Simulation summary

Q: What does r2SCAN, for the best-conducting or the mean polarisation give for Heusler Cu2HfAl (Fm-3m)?
A: The threshold energy for interband transitions to give ε″ = 1 (most conductive or averaged polarisation) is 0.48 eV.